compound & space group & functional & remark & mixing energy relative to Sr$_2$HfRuO$_6$ and Ca$_2$HfRuO$_6$ in the I4/m structure [meV atom⁻¹] \\
\hline
SrCaHfRuO6 & I-4 & MACE-MPA-0 (machine-learned potential) & doubtful: the cell and its end members may not have kept one structure & 2.674 \\